compound & symmetry & case & theory & remark & formation energy [eV] \\
\hline
Ge3Si3N8 & P-6 & neutral nitrogen monovacancy (next to 1 Ge and 2 Si), 28-atom simulation cell, with respect to the elemental phases & GGA-PBEsol & doubtful & 4.34 \\
SnAgLi2 & Fm-3m & neutral silver monovacancy, 32-atom simulation cell, with respect to the elemental phases & GGA-PBEsol & - & 0.64 \\
GeSiO4 & P-421m & neutral silicon monovacancy, 24-atom simulation cell, with respect to the elemental phases & MACE-MPA-0 (machine-learned potential) & - & 13.56 \\
AlGaN2 & Cm & neutral copper in an interstitial position, 36-atom simulation cell, with respect to the elemental phases & GGA-PBE & - & 6.25 \\
Ag2NaSbS4 & I-42m & neutral sodium-on-antimony antisite defect, 32-atom simulation cell, with respect to the elemental phases & GGA-PBE & doubtful & 2.93 \\
Sb2As2Se3Te3 & Cm & neutral tellurium monovacancy (site 1 of 3), 30-atom simulation cell, with respect to the elemental phases & DFT-LDA & doubtful: it includes the strain energy of another functional's geometry & 1.82 \\
GaAuSc2Te5 & P3m1 & neutral gold interstitial, 36-atom simulation cell, with respect to the elemental phases & PET-OMAD-S (machine-learned potential) & doubtful: it includes the strain energy of another functional's geometry & -0.51 \\
Ge2SiN4 & Pm & neutral silicon-on-germanium antisite defect (site 2 of 4), 28-atom simulation cell, with respect to the elemental phases & DFT-LDA & doubtful: it includes the strain energy of another functional's geometry & -2.92 \\